Calculated properties

Calculations on Ir incorporated on the Ti sublattice in TiAl3 in I4/mmm (rich limits set by the pure elements or spontaneous vacancies, ignoring other compounds) with RPBE on r2SCAN geometries (remark: not checked against measurements) yield a heat of solution of bulk iridium at the Ti-rich limit of 0.13 eV and a heat of solution of bulk iridium at the Al-rich limit of -1.43 eV.
Calculations on Ag incorporated on the Ta sublattice in TaN in P-6m2 (rich limits set by the pure elements or spontaneous vacancies, ignoring other compounds) with RPBE on r2SCAN geometries (remark: not checked against measurements) yield a heat of solution of bulk silver at the Ta-rich limit of 4.90 eV and a heat of solution of bulk silver at the N-rich limit of 3.01 eV.
Calculations on one CH4 molecule in hydrogenated amorphous carbon with 36 atomic percent hydrogen (simulated as C96H54) (at one cell's lowest site, centred 2.79 Å from the nearest atom of the undisturbed glass, closest contact H to H 2.20 Å) with r2SCAN+rVV10 (remark: not checked against measurements; the glass is a bond-switching model) yield an incorporation energy E_inc (free-gas reference, negative means bound) of -0.39 eV and a vibrational zero-point contribution to the solution energy E_sol of 0.04 eV.
Calculations on Mo incorporated on the Zr sublattice in ZrN in Fm-3m with r²SCAN (remark: not checked against measurements) yield an E_sol(Mo), μ_Mo = E_bulk(Mo), μ_Zr = E_bulk(Zr) of 3.21 eV.
Calculations on Co at a substitutional site in Ir in Fm-3m with r²SCAN (remark: not checked against measurements) yield an E_sol(Co) vs. bulk Co of 0.07 eV.
With DD-PBE0 on r2SCAN geometries, we obtain for an interstitial Cd atom in fluorinated silicate glass (SiOF) containing 7% F (charge 0, mean over cells' lowest sites) (remark: not checked against measurements; the glass is a bond-switching model) a formation energy with μ_Cd set to the energy of an isolated Cd atom of 0.25 eV.
With rev-vdW-DF2 on r2SCAN+rVV10 geometries, we obtain for one He atom in amorphous HfSiO4 (at one cell's lowest site, centred 3.36 Å from the nearest atom of the undisturbed glass, closest contact He to O 3.36 Å) (remark: not checked against measurements; a learned potential made the glass) an incorporation energy E_inc (free-gas reference, negative means bound) of -0.06 eV.
With r²SCAN, we obtain for Cu on Ir's site in IrO2 in P42/mnm (remark: not checked against measurements; a structure wasn't relaxed in its final electronic state) an E_sol(Cu), μ_Cu = E_bulk(Cu), μ_Ir = E_bulk(Ir) of 0.99 eV.
With r²SCAN, we obtain for amorphous Ti42C17N41 with one added Pt atom (relaxed from the largest voids, mean over sites) (remark: not checked against measurements; a learned potential made the glass; the glass settled further at some sites) an incorporation energy with respect to bulk Pt of 0.41 eV.
With r2SCAN+rVV10 on r2SCAN geometries, we obtain for a single Rh impurity in hydrogenated a-SiC with 42% H (charge 0, mean over cells' lowest sites) (remark: not checked against measurements; the glass is a bond-switching model; charge or spin leaves the guest in some cells) an incorporation energy with respect to bulk Rh of 0.65 eV and a formation energy with μ_Rh set to the energy of an isolated Rh atom of -5.14 eV.
Calculations on one NH3 molecule in methyl-terminated OSG (SiCOH) with Me/Si ≈ 0.33 (Si30C10O55H30 cell) (at one cell's lowest site, centred 2.22 Å from the nearest atom of the undisturbed glass, closest contact N to Si 2.01 Å) with r2SCAN on r2SCAN+rVV10 geometries (remark: not checked against measurements; the glass is a bond-switching model) yield an incorporation energy E_inc (free-gas reference, negative means bound) of -0.16 eV.
Calculations on Sn incorporated on the Ti sublattice in TiSi2 in Fddd with r²SCAN (remark: not checked against measurements) yield an E_sol(Sn), μ_Sn = E_bulk(Sn), μ_Ti = E_bulk(Ti) of 4.85 eV.